First-principles data

Within CCSD(T)//ωB97X-D3(BJ), the gas-phase dissociation TiEtCl → TiEt + Cl (remark: not checked against measurements) is found to have an energy required to break the bond at T = 0 K of 5.16 eV.